Q: What does GGA-PBEsol give for Ba₆Tc₂N₆O (R3̄, #148) (remark: doubtful)?
A: The average Tc-site bond length (3 nearest neighbors) is 1.800 Å.